We ran r2SCAN on r2SCAN+rVV10 geometries on the reaction Si-H + H2S → Si-SH + H2 of one molecule with one Si-H bond in amorphous Si:H at 10 at.% H concentration (cell composition H₁₂Si₁₀₈) (chosen typical bond 1.49 Å, attacked Si 1×H + 3×Si, leaving H 1×Si) (remark: barely checked against measurements; a learned potential made the glass; other bonds change too; probably about 0.2 eV too low, to judge by coupled cluster on molecules; includes the molecule's move from another atom, where it may react more easily) and found that its transition-state energy above the molecule's lowest state beside the bond is 0.55 eV.